At the rVV10 level, BiSeCl (bismuth selenochloride) in P6<sub>3</sub>mc (remark: doubtful: it includes the strain energy of another functional's geometry) shows an enthalpy of formation of -0.74 eV per atom.
According to r2SCAN, Sc<sub>2</sub>Ag<sub>2</sub>Cu<sub>2</sub>InGa in P-4m2 (SL with (m, n) = (2, 2)) has an enthalpy of formation of -0.32 eV per atom.
At the r2SCAN level, Sr<sub>2</sub>Mg<sub>2</sub>BiSb in I4mm (SL with (m, n) = (1, 1)) shows an enthalpy of formation of -0.80 eV per atom.
At the HSE06 level, Rb<sub>2</sub>Zn<sub>2</sub>AsP in P-3m1 (SL with (m, n) = (2, 2)) shows an enthalpy of formation of -0.50 eV per atom.
According to PBEsol, MoTeSeF in P2/m (SL with (m, n) = (1, 1)) (remark: doubtful: the cells may differ in a second way, such as a distortion that only some of them made, so their differences needn't come from the stated change) has an enthalpy of formation of -0.71 eV per atom.
At the PET-MAD-S 1.6 (machine-learned potential) level, Ta<sub>3</sub>Nb<sub>3</sub>Pt<sub>2</sub> in R32 (SL with (m, n) = (1, 1)) shows an enthalpy of formation of -0.41 eV per atom.
According to HSE06, MgCdSc<sub>4</sub>O<sub>2</sub> in R-3m (SL with (m, n) = (1, 1)) has an enthalpy of formation of -1.56 eV per atom.
According to LDA, NbAg in Cmme (remark: doubtful: it includes the strain energy of another functional's geometry) has an enthalpy of formation of 0.08 eV per atom.